Computed values

compound	space group	system	method	remark	result
Mg4Hg2Si	P4/mmm	-	DFT-r2SCAN	-	volume 21 Å³ per atom
Cs$_5$SiBiAs$_2$	Pnma	temperature: 300	DFT-r2SCAN	-	lattice thermal conductivity along c at 300 K by the Boltzmann equation in r2SCAN 0.22 W/(m K)
ordered Hg$_{0.25}$Cd$_{0.75}$Se	P$\bar{4}$m2	(001)-oriented surface	r²SCAN+rVV10	may be polar	surface energy 1.4 J/m²
SrBe$_2$B	Cmmm	-	r²SCAN+rVV10	-	formation energy 0.1 eV per atom
Re7Mn2Cu	P-6m2	gap: HSE06, wavelength: 365, period: 100, width: 30, height: 150	r²SCAN, with independent particles	-	film's refractive index n at 365 nm 3.17; film's extinction coefficient k at 365 nm 3.12
K$_4$NaBa	P4mm	-	revTPSS	-	volume 66 Å³ per atom
FeGa3As4	P-4m2	-	DFT-r2SCAN	-	density 5.23 g/cm³; energy above competing phases 85 meV/atom; cohesive energy 3.36 eV/atom
HfTi$_4$InGaC$_3$	R3m	-	DFT-r2SCAN	-	theoretical band gap 0.0 eV
Pt$_4$Zn$_3$Ga	Pmmm	(801)-oriented surface	r²SCAN+rVV10	-	surface energy 1.6 J/m²
NbMoN	P4/nmm	-	DFT-r2SCAN	-	density 9.03 g/cm³; energy above competing phases -4 meV/atom; states at Fermi level 0.27 per eV per atom
MnPtSb	F$\bar{4}$3m	-	DFT-r2SCAN	-	least plasma energy over polarisations 5.29 eV; ratio of the second-greatest to the greatest of the three principal plasma energies 1; share of sunlight that a flat surface absorbs 50 %; transmittance of daylight through a film 10 nm thick 46 %; plasmonic quality −ε1/ε2 at 633 nm 0.00; reflectance at 633 nm 25 %
NbBeB	P6$_3$/mmc	-	DFT-r2SCAN	-	phonon-limited resistivity at 300 K 12 μΩ cm
KF	P6$_3$/mmc	(20$\bar{2}$3)-oriented surface	DFT-r2SCAN	-	surface energy 0.4 J/m²
DySBr	Pmmn	(001)-oriented surface	r²SCAN+rVV10	-	surface energy 0.1 J/m²
3R-MoS2	R3m	carriers: holes	a thermal average over PBEsol's bands (fitted to HSE06's)	-	holes' conductivity mass on HSE06's bands 0.618 mₑ
Co$_2$Pt	Cmcm	(311)-oriented surface	DFT-r2SCAN	-	work function 4.9 eV